Simulation summary

Q: What does DFT (r2SCAN) give for Mg2CdZn2Se5 [Imm2]?
A: The high-frequency dielectric constant ε<sub>∞</sub> (r2SCAN) is 5.43.

Task: estimate the r2SCAN+U result for Ni2 O15 V8 [No. 15].
Answer: E<sub>f</sub> -2.29 eV/atom

Q: What does GW (G₀W₀@r2SCAN) give for C3 Sc4 [No. 220]?
A: The calculated energy band gap is 0.99 eV.

Q: What does hybrid DFT (HSE06) give for Li2HgGeO4 [Pmn21]?
A: The calculated direct gap E<sub>g</sub>^dir is 3.35 eV, the calculated fundamental gap including spin–orbit effects is 2.85 eV, the density is 6.11 g/cc and the energy above the lowest-energy combination of other phases is 5 meV per atom.

Task: estimate the r2SCAN+rVV10 result for As1 P1 Si1 Zn1 [No. 9].
Answer: shear modulus of elasticity 54 GPa and Young's modulus 134 GPa

Task: estimate the DFT (r2SCAN) result for Ca1 Li2 O4 Si1 [No. 121].
Answer: maximum thickness-extensional electromechanical coupling k_t² 4.9 %, piezoelectric charge coefficient d<sub>33</sub> along the direction of its maximum 7.3 pC/N, e<sub>33</sub>,max 0.89 C/m², highest e<sub>31</sub>,f of a substrate-clamped film 1.42 C/m², piezoelectric voltage coefficient g<sub>33</sub> along the direction of its maximum 79.6 mV m/N and max. harvester FoM e<sub>31</sub>,f²/ε 18.9 GPa

Task: estimate the G₀W₀@r2SCAN (with r2SCAN's spin-orbit coupling added) result for Mg6 S1 Se5 [No. 12].
Answer: calculated spin-orbit-corrected G0W0 minimum direct gap 3.80 eV and calculated energy difference between the lowest direct and fundamental quasiparticle gaps (G₀W₀ including spin–orbit coupling) 0.27 eV

Task: estimate the HSE06+D3 result for Ge1 Te4 Zr1 [No. 36] (temperature: 300).
Answer: maximum directional lattice thermal conductivity κ<sub>lat</sub> at T = 300 K (BTE with HSE06 force constants) 7.02 W/(m K), directionally averaged lattice thermal conductivity κ<sub>L</sub> of the isotopically pure crystal at 300 K from the HSE06 phonon BTE 4.07 W/(m K), τ<sub>4ph</sub>⁻¹/τ<sub>tot</sub>⁻¹ for heat-carrying phonons at T = 300 K (HSE06, Boltzmann equation) 3.8 %, Λ<sub>50</sub> at 300 K (phonon BTE, HSE06) 48.2 nm, HSE06 lattice thermal conductivity in the a direction at 300 K from the phonon BTE 7.02 W/(m K) and κ<sub>lat</sub> along the b axis at 300 K from the phonon Boltzmann equation in HSE06 1.77 W/(m K)

Q: What does r2SCAN, without spin-orbit coupling, averaged at 300 K, over all directions give for K3Se2S [P-62m]?
A: The direction-averaged hole mass is 1.95 m0.

Q: What does r2SCAN+rVV10 give for the (101) Ga1 Y2 surface [No. 62]?
A: The work function Φ is 3.30 eV.

Task: estimate the hybrid DFT (HSE06) result for Ba2 Ho1 O6 Ta1 [No. 87] (remark: 4f levels left out).
Answer: calculated direct gap E<sub>g</sub>^dir 5.05 eV

Task: estimate the DFT (r2SCAN) result for CsAsTeO6 [P312].
Answer: highest principal lattice thermal conductivity (LTC) at 300 K from an r2SCAN phonon BTE calculation 8.64 W/(m K) and κ<sub>L</sub>(isotopically pure)/κ<sub>L</sub>(natural) − 1 (r2SCAN, 300 K) 1.17 %